| compound | system | method | remark | result |
|---|---|---|---|---|
| O vacancy occupied by two H in amorphous InGaZnO4 | mean over sites | HSE06 (relaxed in HSE06) + transition-state theory with r2SCAN prefactors | a learned potential made the glass; not checked against measurements | log10 of the hop rate (s⁻¹) for the lowest-barrier H jump between metal atoms, charge state 0, 100 °C 2.9; log10 of the hop rate (s⁻¹) for the lowest-barrier H jump between metal atoms, charge state 0, 250 °C 5.9; log10 of the hop rate (s⁻¹) for the lowest-barrier H jump between metal atoms, charge state 0, 400 °C 7.5 |
| amorphous SiO2 with 4.1 Si-CH3 per nm² | C atom (in a molecule with no bond to the surface; bonded to H and 2 N; C-N 1.32 to 1.34 Å) of intact adsorbed 1,2,4-triazole, coverage 0.69 per nm² | PBEsol ΔSCF on r2SCAN+rVV10 geometries | its lab check passed, but had no case like this; one small patch, and a learned potential made the glass | C 1s XPS binding energy referred to the vacuum level of the surface before adsorption and calibrated to a single measured peak 290.96 eV |